Calculated properties

Crystal  Symmetry  System  Method  Remark  Result
MgGaAlTeSe₃  P1, no. 1  temperature: 600 K  r2SCAN+rVV10  -  a-axis phonon thermal conductivity κph 2.7 W/(m·K); phonon thermal conductivity along b 2.8 W/(m·K); c-axis phonon thermal conductivity kph 3.6 W/(m·K)
Ac4O2S3F2  P-3m1  at 300 K  r²SCAN  -  a-axis phonon thermal conductivity κph 5.2 W/(m·K); phonon thermal conductivity along b 5.2 W/(m·K); c-axis phonon thermal conductivity kph 2.7 W/(m·K)
orthorhombic TbMnO₃  -  temperature: 300 K  r2SCAN+U  -  phonon thermal conductivity (κph) 6.0 W/(m·K); isotopically pure lattice thermal conductivity 6.0 W/(m·K); κph with boundary scattering for 100 nm grains 4.1 W/(m·K); lattice component of thermal diffusivity 2.1 mm²/s; volumetric specific heat at constant volume 2.87 MJ/(m³ K); heat-capacity-weighted anharmonic phonon linewidth as a percentage of frequency 1.9
zircon-type DyVO₄  -  temperature: 600 K  r²SCAN  -  a-axis phonon thermal conductivity κph 3.8 W/(m·K); phonon thermal conductivity along b 3.8 W/(m·K); c-axis phonon thermal conductivity kph 4.9 W/(m·K)
D022 TaAl₃  -  temperature: 600 K  r²SCAN  metallic, and in good metals electrons carry most of the heat; by r2SCAN, their part is 30 W/(m K) at 300 K; the lattice part leaves out scattering by electrons, so may be too high  a-axis phonon thermal conductivity κph 13 W/(m·K); phonon thermal conductivity along b 13 W/(m·K); c-axis phonon thermal conductivity kph 7.7 W/(m·K)
AgSc₅Se₈  F4̄3m, no. 216  temperature: 300 K  r2SCAN+rVV10  -  phonon thermal conductivity (κph) 2.4 W/(m·K); isotopically pure lattice thermal conductivity 2.4 W/(m·K); κph with boundary scattering for 100 nm grains 1.4 W/(m·K); lattice component of thermal diffusivity 1.5 mm²/s; volumetric specific heat at constant volume 1.56 MJ/(m³ K); heat-capacity-weighted anharmonic phonon linewidth as a percentage of frequency 1.9
Tb₃ONSe₂  C2/m, no. 12  temperature: 300 K  r²SCAN  -  a-axis phonon thermal conductivity κph 3.5 W/(m·K); phonon thermal conductivity along b 6.6 W/(m·K); c-axis phonon thermal conductivity kph 3.1 W/(m·K)
CrPSe₃S  C2/m, no. 12  temperature: 300 K  r2SCAN+rVV10  -  a-axis phonon thermal conductivity κph 8.6 W/(m·K); phonon thermal conductivity along b 5.6 W/(m·K); c-axis phonon thermal conductivity kph 1.4 W/(m·K)
Ba₂Cd(BO₃)₂  C2/m, no. 12  temperature: 300 K  r²SCAN  -  phonon thermal conductivity (κph) 2.3 W/(m·K); isotopically pure lattice thermal conductivity 2.4 W/(m·K); κph with boundary scattering for 100 nm grains 1.8 W/(m·K); lattice component of thermal diffusivity 1.1 mm²/s; volumetric specific heat at constant volume 2.16 MJ/(m³ K); heat-capacity-weighted anharmonic phonon linewidth as a percentage of frequency 3.5
VSe  P63/mmc  at 300 K  r²SCAN  -  a-axis phonon thermal conductivity κph 15 W/(m·K); phonon thermal conductivity along b 15 W/(m·K); c-axis phonon thermal conductivity kph 24 W/(m·K)
honeycomb layered Na₃Co₂SbO₆  -  temperature: 600 K  r2SCAN+U  -  a-axis phonon thermal conductivity κph 4.2 W/(m·K); phonon thermal conductivity along b 3.9 W/(m·K); c-axis phonon thermal conductivity kph 2.8 W/(m·K)
ordered RuSb₁.₅P₀.₅  Pm, no. 6  temperature: 600 K  r²SCAN  -  a-axis phonon thermal conductivity κph 6.5 W/(m·K); phonon thermal conductivity along b 8.1 W/(m·K); c-axis phonon thermal conductivity kph 6.7 W/(m·K)
ordered Mg₀.₅Zn₀.₅O  Pna2₁, no. 33  temperature: 300 K  r²SCAN  -  a-axis phonon thermal conductivity κph 24 W/(m·K); phonon thermal conductivity along b 24 W/(m·K); c-axis phonon thermal conductivity kph 28 W/(m·K)
BaUP₂S₈  P4₂/mbc, no. 135  temperature: 300 K  r2SCAN+rVV10  -  phonon thermal conductivity (κph) 1.7 W/(m·K); isotopically pure lattice thermal conductivity 1.7 W/(m·K); κph with boundary scattering for 100 nm grains 1.0 W/(m·K); lattice component of thermal diffusivity 1.2 mm²/s; volumetric specific heat at constant volume 1.41 MJ/(m³ K); heat-capacity-weighted anharmonic phonon linewidth as a percentage of frequency 2.1
baddeleyite-type NbON  -  temperature: 600 K  r²SCAN  -  a-axis phonon thermal conductivity κph 8.8 W/(m·K); phonon thermal conductivity along b 9.5 W/(m·K); c-axis phonon thermal conductivity kph 9.1 W/(m·K)
ZnInGaTe₄  I4̄, no. 82  temperature: 600 K  r2SCAN+rVV10  -  phonon thermal conductivity (κph) 2.1 W/(m·K); isotopically pure lattice thermal conductivity 2.1 W/(m·K); κph with boundary scattering for 100 nm grains 1.4 W/(m·K); lattice component of thermal diffusivity 1.6 mm²/s; volumetric specific heat at constant volume 1.30 MJ/(m³ K); heat-capacity-weighted anharmonic phonon linewidth as a percentage of frequency 2.6